r2SCAN predicts that Pd10MgZn (space group C2/m) has an E_form of -0.29 eV per atom.

MACE-MPA-0 (machine-learned potential) predicts that NaLi2As (sodium lithium arsenide) (space group #160) has an E_form of -0.56 eV per atom.

AM05 gives HfTiC2 (hafnium titanium carbide) (space group #59) an E_form of -0.90 eV per atom.

MACE-MPA-0 (machine-learned potential) predicts that Hf2V3Co intermetallic (space group #166) has an E_form of -0.16 eV per atom.